| formula | system | theory | remark | E(+1/-1) − EV, with EV of amorphous InGaZnO4 [eV] |
|---|---|---|---|---|
| Al substituting for Ga, with F added, near the a-HfO2/a-InGaZnO4 interface | 1.0 Å into the a-InGaZnO4 from interface 1 | HSE06 hybrid DFT | one site in one model; the glass itself may hold the carrier; the passivant doesn't stay bonded at the defect; includes a wider rearrangement of the stack; involves a charge at which the stack's own anions bond to each other; this method missed its lab check | 2.06 |